Computed values

Calculations on BaO6PbSn2 (P4/mmm) with PBE yield an electron effective mass of 0.20 m₀.
With PBE+D3(BJ), we obtain for B3InN2P2 (Cm) an electronic density of states near the Fermi level (within about 0.2 eV) of 0.153 states/eV per atom.
With SevenNet-l3i5 (machine-learned potential), we obtain for AgAl4 (P-6m2) a heat of formation of -0.01 eV per atom.
Calculations on BiO6Sn2Ta (Amm2) with HSE06@PBE yield a computed band gap Eg of 3.33 eV.
Calculations on ScInN2 (P4/mmm) (+0.5% uniaxial strain along [110]) with PET-MAD-S 1.6 (machine-learned potential) (remark: without LO-TO splitting) yield a highest optical phonon frequency at Γ of 521 cm^-1.
Calculations on BiO8SbV2 (Imm2) with PBE+U yield a heat of formation of -2.06 eV per atom.
Calculations on ordered Cd0.5Zn0.5O (P3m1) (-2% uniaxial deformation along [0001]) with HSE06 yield a computed band gap Eg of 1.26 eV.
With revTPSS, we obtain for Ni a magnetization M of 0.66 Bohr magnetons per atom. When it is measured, the saturation moment per atom is 0.6 μB (fcc).
Calculations on In3PSb2 (Imm2) (+1.5% uniaxial deformation along [100]) with PBEsol yield a computed band gap Eg of 0.00 eV.
Calculations on Nb2ReWZr2 (C2/m) with PBEsol (remark: without LO-TO splitting) yield a highest optical phonon frequency at Γ of 316 cm^-1.
With r2SCAN, we obtain for CaCrO5Si (C2/c) a magnetization M of 0.25 Bohr magnetons per atom.
Calculations on ordered K1.5Li1.5P0.5As0.5 (R3m) with PET-MAD-S 1.6 (machine-learned potential) (remark: without LO-TO splitting) yield a highest optical phonon frequency at Γ of 541 cm^-1.
Calculations on B2 TiRu (Pm-3m) (-1.6% biaxial strain in the (001) plane) with PBE yield a lowest optical phonon frequency at Γ (imaginary shown as negative) of 227.3 cm^-1.
With revPBE, we obtain for ScCu2InO4 (P2/m) (+1% biaxial strain in the (001) plane) an average volume per atom of 14.3 A^3/atom.
With PBEsol, we obtain for Ba3Ti2SnO9 (Pmm2) (+4.5% uniaxial strain along [010]) an electron effective mass of 0.58 m₀.
With optB88-vdW, we obtain for InGa3Se3S (P3m1) (+2% biaxial strain in the (0001) plane) (remark: doubtful: the gap is so narrow that the bands may be inverted) an electron effective mass of 0.09 m₀.